{"formula": "tetragonal ordered NaBr0.5Cl0.5", "sg": "P4/mmm", "xc": "DFT (LDA)", "mixing energy relative to NaCl and NaBr in the Fm-3m structure [meV/atom]": 14.67}